| Crystal | Symmetry | System | Functional | Remark | Result |
|---|---|---|---|---|---|
| one adsorbed Au atom on a (110)-oriented Mo substrate compressed by 1.5% along both in-plane directions | - | - | r²SCAN+rVV10 | - | distance to the nearest Mo atom (at its lowest site) 2.67 Å; height above the clean surface's outermost atom (at its lowest site) 2.12 Å; Bader charge (at its lowest site) -0.55 e; magnitude of its Hirshfeld spin moment (at its lowest site) 0.00 μB |
| hydroxylated hexagonal La2O3(0001) surface at a coverage of 10.0 OH nm⁻² | - | surface O atom (bonded to H and 2 La, and to Zr of the adsorbate; level with the adsorbate-free surface's top heavy atom; one of 2 alike) beside the adsorbed product of the step O-Zr(C5H5)(NMe2)2* + H2O → O-Zr(C5H5)(NMe2)(OH)* + HNMe2 (earlier: ZrCp(NMe2)3 binds at O-H and loses NMe2 as HNMe2), coverage 0.83 per nm² | r²SCAN on r²SCAN+rVV10 geometries | one of several forms of this termination; the surface is metastable, as it has a lower form; the product may have lower forms; a little less sure, as it converged slowly | Bader charge of O (with the core hole, counting its charge) -0.84 e |
| MgO | - | substitutional B impurity at the Mg site (BMg), charge 0, C3v symmetry, atom: the defect's B, with 3 O and 3 Mg as neighbours | r2SCAN | - | single-atom (Einstein) wavenumber (stiffest axis, with all other atoms held) 681 cm-1; single-atom (Einstein) wavenumber (middle axis, with all other atoms held) 642 cm-1; single-atom (Einstein) wavenumber (softest axis, with all other atoms held) 640 cm-1 |
| reaction Si3H8* → SiH3SiH2* + SiH3* on Si-terminated IrSi(011) (axes b < a < c) precovered with 4.4 PF3 per nm² | - | 1.57 nm² cell | harmonic transition-state theory on RPBE//rev-vdW-DF2 | further bonds break past the saddle | log10 of the reaction probability per collision from the gas (300 °C, if the layer doesn't block it) -35.8 |
| Si-C bond breaking by NH2O⁻ in the water-solvated Si(OSiH3)2(OH)-CH3 cluster model of a low-permittivity organosilicate | - | 3 further explicit waters, etchant at 1 mol/L, associative path | PBE0-D3(BJ)/SMD//B3LYP-D4 | this method missed its lab check; B3LYP-D4 and ωB97M-V disagree, so the saddle may be misplaced | Gibbs energy barrier at 25 °C (largest rise from the reactants or any minimum reached first) 151.8 kJ/mol; log10 of the Eyring rate per bond in s⁻¹ (25 °C, 1 mol/L of etchant) -13.8 |
| α-cristobalite SiO2(101) slab bearing 4.9 single silanols (≡Si-OH) per square nanometer of surface | - | band of the Hf-Cl stretch of Cl bonded to Hf (one mode per cell) at the reacting site after the step O-HfCl3* + H2 → O-HfHCl2* + HCl (earlier: HfCl4 binds at O-H and loses Cl as HCl), 1.6 nm² cell | rev-vdW-DF2 | not checked against measurements; the product may have lower forms | infrared intensity (per cell, field normal to the surface) 41 km/mol |
| (0001)-oriented wurtzite Al0.67Sc0.33N between shorted (111)-oriented platinum electrodes | - | 8 cation planes thick, ordered alloy with zigzag chains of the rarer cation, fcc Pt strained to fit the film, abrupt single-domain model, polarized from bottom to top, with one added N atom in the layer of cation plane 5 from the bottom, one per 55 Å², neutral cell | LDA on r²SCAN+rVV10 geometries | not checked against measurements | formation energy of the added N (relative to N2 at 0 K, uncorrected) 2.51 eV |
| the reaction Hf(MeCp)(NH)* → Hf(MeCp)* + NH* on Hf/N-terminated HfN(100) | - | - | r²SCAN+rVV10//rev-vdW-DF2 | this method puts whole depositions too far uphill | reaction energy (each species adsorbed separately) 1.95 eV |
| HfO2(-111) (monoclinic, hydroxylated, terminal OH 2.3/nm², bridging OH 2.3/nm²) | - | band of the Hf-N stretch of NH bonded to C and Hf (mixed with the skeletal bend at C bonded to two C and N; skeletal bend at Hf bonded to N and six O; the lower in wavenumber of 2 such; one mode per cell) at the reacting site after the step OH* + aniline → NHPh* + H2O, 1.3 nm² cell | rev-vdW-DF2 | the product may have lower forms | mean length of the stretching bonds 2.143 Å |
| aqueous reaction Si(NH2)(OH)2-N(SiH3)2 + H2PO4⁻ (Si–N scission, SiN_x cluster model) | - | 3 further explicit waters, etchant at 1 mol/L, associative path | ωB97M-V/SMD//B3LYP-D4 | this method missed its lab check | electronic energy of the product complex relative to the separated reactants -80.9 kJ/mol |
| a-InGaZnO (In:Ga:Zn = 3:1:1) | - | In atom (neighbours O at 2.06, 2.07, 2.12, 2.12 and 2.40 Å; nearest metal Ga at 3.17 Å; 3.98 Å from the defect) at an O vacancy with one H 2.4 Å away (charge 0; as H on metal; the missing O was bonded to 3 In and 1 Ga; the metals nearest to the vacant site are Ga at 1.6 Å, In at 2.3 Å, In at 2.5 Å, In at 3.6 Å and Ga at 3.8 Å) | HSE06 on r²SCAN geometries | not checked against measurements; a learned potential made the glass; it may ionize in a larger cell; this method's Ga and In couplings were 30 to 70% too small in two measured radicals; the isotropic part lacks core polarization; this form is never the stable one in HSE06 | isotropic ¹¹⁵In hyperfine coupling 141 MHz; principal ¹¹⁵In hyperfine value (smallest in size) 137 MHz; principal ¹¹⁵In hyperfine value (middle in size) 137 MHz; principal ¹¹⁵In hyperfine value (largest in size) 148 MHz |
| initially bare β-Si3N4(10-10), then modified (added HF: 0.8 per nm²) | - | recoil ejection of H from the surface, kick along the outward normal to the H atom, which has 1 H-N bond to the surface and lies 1.33 Å below the highest atom, 1.32 nm² cell at 0 K | PBEsol on r²SCAN geometries | not checked against measurements | frozen-atom removal energy (to take neutral H far away with every atom frozen) 4.29 eV |
| cubic Y2O3 | - | Zr–vacancy defect pair (ZrY–VO), in its lowest form at each charge | HSE06 | the supercell may bias an open shell's anisotropy; not checked against measurements | transition level above the valence band top at a hydrostatic volume change of -1.5% (+1/0) 5.004 eV; transition level above the valence band top at a hydrostatic volume change of +1.5% (+1/0) 4.933 eV; transition level above the valence band top at -2% biaxial strain in the (001) plane in the most favourable orientation (+1/0) 4.990 eV; transition level above the valence band top at +2% biaxial strain in the (001) plane in the most favourable orientation (+1/0) 4.867 eV; transition level above the valence band top at -1% strain under uniaxial stress along [110] in the most favourable orientation (+1/0) 4.965 eV; transition level above the valence band top at +1% strain under uniaxial stress along [110] in the most favourable orientation (+1/0) 4.950 eV |
| Ta2N | P-31m | Rh on N's site, the lowest of the inequivalent sites | RPBE on r²SCAN geometries | not checked against measurements | solution energy (against bulk Rh and N2) 6.02 eV |
| reaction [Ba(H2O)9]²⁺ + Br⁻ ⇌ [BaBr(H2O)7]⁺ + 2 H2O in aqueous solution | - | - | ωB97M-V/SMD//B3LYP-D4 with no outer waters | this method missed its lab check; the method's mean absolute error on like measurements is 9.3 log units | log10 of the binding constant at 25 °C 3.6; standard Gibbs energy of reaction at 25 °C -20.7 kJ/mol |
| O2 dissociation (O2* → 2 O*) on Ir(111) with 7.8 preadsorbed CO per nm² | - | 1.03 nm² cell | optB88-vdW//rev-vdW-DF2 | not checked against measurements | reaction energy (each species adsorbed separately) -2.13 eV |
| HI(ads) on Rh(111) precovered with cyclopentadienyl (Cp) groups at 1.9 per nm² | - | 1.57 nm² cell | optB88-vdW//rev-vdW-DF2 | the same calculation in rev-vdW-DF2 missed its lab check on clean surfaces; an adsorbed state may be short-lived; the clean surface was searched harder than the layer; the clean surface's cell may differ in width | change in adsorption energy from the clean surface (positive if weaker) 0.12 eV |
| Hf2Si2O5N2 in non-crystalline form | - | reaction Si-N + HBr → Si-Br + H-N of one molecule with one Si-N bond, at one 1.75 Å bond picked for a low transition state and as typical, with the attacked Si bonded to 2 O and 2 N, and the leaving N to 3 Si at angles of 110° and 120° to the bond | r²SCAN+rVV10 | not checked against measurements; a learned potential made the glass; other bonds change too; the search is unsure in glasses with a metal | energy of the molecule beside the bond before it reacts (relative to the free gas and the empty glass) 1.38 eV |
| a-InGaZnO (In:Ga:Zn = 1:3:2) | - | O atom (bonded to 2 Ga and 2 Zn; 3.40 Å from the defect) at an O vacancy holding two H (charge +2; as one H on metal and a hydroxyl; the missing O was bonded to 2 Ga and 2 Zn; nearest metals Zn at 1.5 Å, Ga at 1.9 Å, Zn at 2.2 Å, Ga at 2.3 Å and Ga at 3.3 Å) | r2SCAN | not checked against measurements; a learned potential made the glass; without the cell's charged background, about 0.2 eV higher per unit of positive charge; with the core hole its sign may differ | initial-state O 1s binding-energy shift (relative to its element's mean in the defect-free film) 0.30 eV; initial-state O 1s binding-energy shift (relative to the same atom without the defect) -0.11 eV |
| rutile SnO2 | P42/mnm, tetragonal | substitutional Mn impurity at the Sn site (MnSn), charge -1, spin 2, about C2h symmetry, nucleus: Mn with 6 O at 1.95 to 2.12 Å, part of the defect and with the most spin | HSE06 | - | net spin on the atom (in its Voronoi cell) 3.812 electrons; net s spin on the atom (in its PAW sphere) 0.019 electrons; net p spin on the atom (in its PAW sphere) 0.025 electrons; net d spin on the atom (in its PAW sphere) 3.747 electrons |
| a-GaZnO (Ga:Zn = 2:1) | - | O atom (bonded to 2 Ga and 1 Zn at 1.83 to 2.02 Å), defect-free, quenched sample 7 | r2SCAN | such values missed their lab check; a learned potential made the glass | quadrupole coupling C_Q of ¹⁷O 5.04 MHz; field-gradient asymmetry η 0.52 |
| Si30C10O55H30 model of organosilicate glass (SiCOH) with a methyl-to-silicon ratio of 1:3 | - | reaction Si-CH3 + HBr → Si-Br + CH4 of one molecule with one Si-CH3 bond, at one 1.83 Å bond picked as typical, with the attacked Si bonded to 3 O and 1 C, and the leaving C to 3 H and 1 Si at angles of 110°, 110° and 112° to the bond, in the product | r²SCAN+rVV10 | the glass is a bond-switching model | Bader charge of the attacked Si 3.15 e; Bader charge of the molecule's Br -0.70 e |
| antiferroelectric PbZrO3 | - | substitutional Co impurity at the Zr site (CoZr) | r2SCAN | this charge state isn't settled | distance from the Co atom to its nearest neighbour, O (charge -1) 1.83 Å; displacement of the Co atom from the lattice site (charge -1) 0.07 Å |
| H_i near the interfaces of the Hf0.5Zr0.5O2/SiO2/Si(001) stack | - | 2.3 Å into the amorphous Hf0.5Zr0.5O2 from interface 2, the first interface of SiO2 with Hf0.5Zr0.5O2, bonded to 1 O at charge +1, bonded to 2 Hf at charge -1 | HSE06 | one site in one model; a metastable level; includes a wider rearrangement of the stack; the H stays a proton, with its electrons on the stack's own atoms; this method missed its lab check; includes rebonding | mass-weighted displacement ΔQ between the charge states (0/-1) 16.1 amu^½ Å |